hybrid DFT (HSE06) gives neutral O in an interstitial position in tetragonal BeSrAsH (P4/nmm) (32-atom cell, from the pure elements) (remark: doubtful: it includes the strain energy of another functional's geometry) a defect formation enthalpy ΔH_f of -3.42 eV.
DFT-PBEsol gives neutral F in an interstitial position in rhombohedral CoLa₂CaO₆ (R3̄) (30-atom cell, from the pure elements) a defect formation enthalpy ΔH_f of -1.04 eV.
PET-OMAD-S (machine-learned potential) gives a neutral La-site vacancy in tetragonal Sn₃CuRh₄La₂ (P4̄m2) (30-atom cell, from the pure elements) (remark: doubtful: it relaxed to a cell whose proportions differ from the given one's by over 8%) a defect formation enthalpy ΔH_f of 3.84 eV.
DFT (r2SCAN) predicts that a neutral H interstitial in Li5IrO4 (C2/m) (30-atom cell, from the pure elements) (remark: doubtful: it includes the strain energy of another functional's geometry) has a defect formation enthalpy ΔH_f of 0.20 eV.
SevenNet-l3i5+D3(BJ) (machine-learned potential) predicts that a neutral Ta-site vacancy (site 1 of 3) in triclinic NbTa₃O₁₀ (P1) (28-atom cell, from the pure elements) has a defect formation enthalpy ΔH_f of 13.45 eV.
hybrid DFT (HSE06) predicts that neutral interstitial F in tetragonal CaSr₃F₈ (I4/mmm) (48-atom cell, from the pure elements) (remark: doubtful: it includes the strain energy of another functional's geometry) has a defect formation enthalpy ΔH_f of 1.14 eV.
hybrid DFT (HSE06) gives a neutral Pt-site vacancy (site 2 of 3) in orthorhombic Pt₅W (Cmmm) (36-atom cell, Pt-rich) (remark: doubtful: it includes the strain energy of another functional's geometry) a defect formation enthalpy ΔH_f of 1.45 eV.
hybrid DFT (HSE06) predicts that a neutral La vacancy (next to 2 As and 4 Se) in La8As3Se5 (R-3m) (32-atom cell, from the pure elements) (remark: doubtful: it includes the strain energy of another functional's geometry) has a defect formation enthalpy ΔH_f of 2.82 eV.